Task: estimate the HISS result for V_O near the interfaces of a HfO2/SiO2 bilayer on Si(001) (0.4 Å into amorphous SiO2 from interface 3 (second SiO2/HfO2 interface), site bonded to 2 Hf and 1 Si) (remark: one site in one model; a metastable level in HSE06; not converged with the cell's size; the same calculation in HSE06 missed its lab check).
Answer: thermodynamic transition level ε(+2/+1) relative to the Si valence band maximum 1.15 eV

Task: estimate the r2SCAN result for an O vacancy with added N near the interface of SiO2 on Si(001) (model 3) (0.4 Å into the amorphous SiO2 from interface 1) (remark: one site in one model; one charge is only metastable; the defect moves or rebonds away from this site; its rebonding leaves an atom further out short of a bond; the same calculation in HSE06 missed its lab check).
Answer: thermodynamic transition level ε(0/-1) relative to the Si valence band maximum 1.07 eV

Task: estimate the HISS result for V_O near the interfaces of a Hf0.5Zr0.5O2/SiO2 bilayer on Si(001) (0.1 Å into the amorphous SiO2 from interface 2, the first interface of SiO2 with Hf0.5Zr0.5O2, at a site bonded to 1 Hf + 1 Si + 1 Zr) (remark: one site in one model; the same calculation in HSE06 missed its lab check).
Answer: thermodynamic transition level ε(+1/0) relative to the Si valence band maximum 1.31 eV

Task: estimate the r2SCAN result for interstitial Si near the interface of Si4O5N2 on Si(001) (1.6 Å into the Si from interface 1, bonded to 1 N + 1 O + 1 Si at charge +2, bonded to 2 Si at charge -1) (remark: one site in one model; one charge is only metastable; the defect moves or rebonds away from this site; its depth differs with its charge; the same calculation in HSE06 missed its lab check).
Answer: thermodynamic transition level ε(+2/0) relative to the Si valence band maximum -0.39 eV and thermodynamic transition level ε(0/-1) relative to the Si valence band maximum 1.63 eV